According to r²SCAN+rVV10, the reaction PCl3(g) → PCl2* + Cl* (dissociative adsorption; the two halves go to opposite ends of two neighbouring dimers) at whichever two nearby dimer atoms give the lowest path (bare Si and bare Si) on unpassivated, adsorbate-free Si(001) surface, 2×1 (2.36 nm² cell) has a TS distance between the P and Si atoms that become bonded of 2.45 Å, a TS distance between the Cl and Si atoms that become bonded of 3.63 Å, a transition-state interatomic distance of the P–Cl bond broken in the reaction of 2.15 Å and a lower bound on ν‡ (imaginary mode, absolute value) of 61 cm^-1.